Formula, Symmetry, Case, Theory, Result
La3SO3, "R-3, rhombohedral", "As(S), substituted fraction x = 1/4", DFT-r2SCAN, lattice constant a 7.026 Å; lattice constant c 21.02 Å; mean distance from the doped site to its 6 nearest neighbours 3.062 Å; change in volume per atom 1.362 %
iron cobalt boride FeCo3B4, "Pm, monoclinic", "Mn(Co) (site 1 of 3), substituted fraction x = 1/12", SevenNet-l3i5 (machine-learned potential), substitution energy 0.05 eV